PBEsol gives MgHg4S5 (space group P3m1) (P3m1 order with 10% unlike pairs) an E_rel (reference: P3m1 ordering, 20% unlike pairs) of -1.151 meV atom⁻¹.
HSE06 predicts that HfWSi₂C₄ (space group P3m1) (P3m1 ordering, 40% unlike pairs) (remark: doubtful: it includes the strain energy of another functional's geometry) has an E_rel (reference: P3m1 ordering, 20% unlike pairs) of 86.09 meV atom⁻¹.
PET-OMAD-S (machine-learned potential) gives Y₂H₂BrI₃ (space group P-3m1) (P-3m1 ordering, 20% unlike pairs) (remark: doubtful: it includes the strain energy of another functional's geometry) an E_rel (reference: P3m1 ordering, 20% unlike pairs) of -0.039 meV atom⁻¹.
PBEsol predicts that MgCdHg₂Se₄ (space group P3m1) (P3m1 ordering, 40% unlike pairs) has an E_rel (reference: P3m1 ordering, 20% unlike pairs) of 2.484 meV atom⁻¹.
HSE06 predicts that WTiSi2C4 (space group P3m1) (P3m1 order with 40% unlike pairs) (remark: doubtful: it includes the strain energy of another functional's geometry) has an E_rel (reference: P3m1 ordering, 20% unlike pairs) of 74.96 meV atom⁻¹.
PET-OMAD-S (machine-learned potential) gives Ga₄NP₂As (space group P3m1) (P3m1 ordering, 40% unlike pairs) an E_rel (reference: P3m1 ordering, 20% unlike pairs) of -3.855 meV atom⁻¹.
B3PW91 gives CdMg₂ZnS₄ (space group P3m1) (P3m1 ordering, 40% unlike pairs) (remark: doubtful: it includes the strain energy of another functional's geometry) an E_rel (reference: P3m1 ordering, 20% unlike pairs) of -0.587 meV atom⁻¹.
r²SCAN predicts that Hf₂TiSiC₄ (space group P3m1) (P3m1 ordering, 10% unlike pairs) has an E_rel (reference: P3m1 ordering, 20% unlike pairs) of -39.67 meV atom⁻¹.